Simulation summary

α-cristobalite SiO2(101) with 4.9 single silanols per nm², reaction O-ZrI3* + H2O → O-ZrI2(OH)* + HI (co-reactant's ligand exchange; following O-H* + ZrI4 → O-ZrI3* + HI; the grafted Zr is bonded to one O and one OH of the surface), 1.63 nm² cell | transition-state theory on HSE06-D3(BJ)//r2SCAN+rVV10 (remark: r2SCAN+rVV10 missed its lab check on barriers) | decadic logarithm of the rate of passage over the barrier (s⁻¹ per empty site) starting from gas at 1 Torr and 300 °C: 1.6 | decadic logarithm of the rate of passage over the barrier (s⁻¹ per empty site) starting from gas at 1 Torr and 400 °C: 1.7 | base-10 logarithm of the forward reaction rate constant (s⁻¹) from the adsorbed complex at 100 °C: -1.6 | base-10 logarithm of the forward reaction rate constant (s⁻¹) from the adsorbed complex at 200 °C: 1.4 | base-10 logarithm of the forward reaction rate constant (s⁻¹) from the adsorbed complex at 300 °C: 3.3 | base-10 logarithm of the forward reaction rate constant (s⁻¹) from the adsorbed complex at 400 °C: 4.7